First-principles data

amorphous InGaZnO4 (cooled at 3 K/ps), O atom (bonded to 1 In, 1 Ga and 2 Zn; 2.98 Å from the defect) at an O vacancy (charge +2; the missing O was bonded to 1 In, 1 Ga and 2 Zn; nearest metals Zn at 2.1 Å, Zn at 2.2 Å, Ga at 2.2 Å, In at 2.3 Å and Ga at 2.9 Å) | HSE06 on r2SCAN geometries (remark: such values missed their lab check; a learned potential made the glass) | quadrupole coupling C_Q of ¹⁷O -1.60 MHz